DFT results

Formula  Space group  Functional  Remark  Theoretical density [g/cc]
orthorhombic NpSi  #62  r2SCAN  -  9.74
monoclinic Sr3ZnCoO6  #15  r²SCAN+U  -  5.66
Ca2SnO4  Cmce  r2SCAN  -  4.60
monoclinic CaP3  #12  r2SCAN  elastically unstable  2.72